DFT results

Q: What does HSE06 give for orthorhombic Cu$_{3}$PSe$_{2}$S$_{2}$ (#31)?
A: The calculated minimum vertical gap between the valence and conduction bands is 1.61 eV.

Q: What does HSE06 give for orthorhombic Ca$_{2}$MgAs$_{2}$ (#36)?
A: The calculated bandgap energy is 1.89 eV.

Q: What does PBE give for the cubic Ni$_{2}$ZnGe (1 1 0) surface (#225) (spin-restricted)?
A: The work function is 4.70 eV.

Task: estimate the r²SCAN result for tetragonal Rb$_{2}$HgF$_{4}$ (#139).
Answer: average electron effective mass 0.65 m_0

Task: estimate the PBE result for the (10-11) surface of CaAl2Si2 (P-3m1).
Answer: surface formation energy 0.61 J/m2

Q: What does r²SCAN give for monoclinic Ca$_{3}$V$_{2}$O$_{8}$ (#15)?
A: The formation energy from the elements is -3.10 eV per atom.
In experiments on Ca3V2O8 (R3c), the formation enthalpy is -3782.5 kJ/mol (298 K).

Q: What does r²SCAN+rVV10 give for the trigonal TlCu$_{3}$S$_{2}$ (0001) surface (#164)?
A: The semilocal ionization energy is 4.61 eV and the depth of the conduction band minimum below the vacuum level in semilocal DFT is 3.86 eV.

Q: What does r²SCAN give for trigonal HfNb$_{7}$B$_{8}$S$_{8}$ (#156)?
A: The average volume per atom is 14.8 Å3/atom.